{"compound": "Co2NiB", "space_group": "C2, no. 5", "method": "DFT (r2SCAN)", "electronic DOS in a window of about ±0.4 eV centered on the Fermi energy [states/eV per atom]": 0.701, "spin polarization P close to the Fermi level [%]": -49.04, "highest spin moment of any atom [μ_B]": 1.708}
{"compound": "TiSi2", "space_group": "P3212, no. 153", "method": "hybrid DFT (HSE06)", "electronic DOS in a window of about ±0.4 eV centered on the Fermi energy [states/eV per atom]": 0.313}
{"compound": "CaZn3Al", "space_group": "I4mm, no. 107", "method": "PET-MAD-S 1.6 (machine-learned potential)", "remark": "without LO-TO splitting", "maximum zone-center phonon frequency (no LO-TO splitting) [cm-1]": 292}
{"compound": "ZrW4O12", "space_group": "I4/mmm, no. 139", "system": "substitutional Ta on the W site, site fraction 1/8", "method": "rSCAN", "electronic DOS in a window of about ±0.4 eV centered on the Fermi energy [states/eV per atom]": 0.258}
{"compound": "ScZnIn", "space_group": "P63mc", "system": "(11-20) surface, 4.5 Å film", "method": "HISS", "remark": "doubtful: it includes the strain energy of another functional's geometry", "surface energy γ [J/m^2]": 1.21}
{"compound": "LaZnAl", "space_group": "C2/m, no. 12", "system": "(100) facet, 7.6-Å-thick slab", "method": "r2SCAN+SOC", "workfunction [eV]": 4.06}
{"compound": "SrZn3Ga2", "space_group": "P6/mmm, no. 191", "system": "neutral O interstitial, 36 atoms per supercell", "method": "optPBE-vdW", "electronic DOS in a window of about ±0.4 eV centered on the Fermi energy [states/eV per atom]": 0.329}
{"compound": "Mn3Au4", "space_group": "I4/mmm, no. 139", "system": "(110) facet, 11.7-Å-thick slab", "method": "PET-OMat-S (machine-learned potential)", "remark": "not the ground state", "surface energy γ [J/m^2]": 0.87}
{"compound": "EuCdPb", "space_group": "P63mc", "system": "(11-20) surface, 10.0 Å film", "method": "hybrid DFT (HSE06)", "remark": "doubtful", "electronic DOS in a window of about ±0.2 eV centered on the Fermi energy [states/eV per atom]": 0.161}
{"compound": "SrPt2ZnGe", "system": "(100) film, about 9 Å thick (on the ordered crystal's own axes), with Ni for the outermost Pt", "method": "DFT-PBEsol", "workfunction [eV]": 3.53}
{"compound": "Ag2MnCr2S6", "space_group": "C2/m", "system": "(010) surface, 10.2 Å film", "method": "DFT-PBEsol", "surface energy γ [J/m^2]": 0.66}
{"compound": "Co5Pd2", "space_group": "C2/m", "system": "(001) surface, 15.1 Å film", "method": "DFT (r2SCAN)", "workfunction [eV]": 4.52}
{"compound": "Bi3Se4", "space_group": "R-3m, no. 166", "system": "2D sheet, 2 layers thick", "method": "r2SCAN+rVV10", "electronic DOS in a window of about ±0.2 eV centered on the Fermi energy [states/eV per atom]": 0.347}
{"compound": "La6RuIr2Rh", "space_group": "R3, no. 146", "system": "neutral native Rh interstitial, 30 atoms per supercell", "method": "vdW-DF2", "electronic DOS in a window of about ±0.4 eV centered on the Fermi energy [states/eV per atom]": 0.537}
{"compound": "Hf5ZrC3N3", "space_group": "Amm2, no. 38", "method": "optB88-vdW", "electronic DOS in a window of about ±0.4 eV centered on the Fermi energy [states/eV per atom]": 0.221}
{"compound": "YScAgZn", "space_group": "F-43m, no. 216", "method": "DFT (r2SCAN)", "lattice constant a [Å]": 6.989}